compound, method, work of separation W_sep [J/m^2], shortest interfacial contact distance [Å], interface dipole Δ [eV]
ZrO2(111) (Fm-3m)/MgO(100) (Fm-3m) interface, r2SCAN+rVV10, 0.949, 2.11, 0.932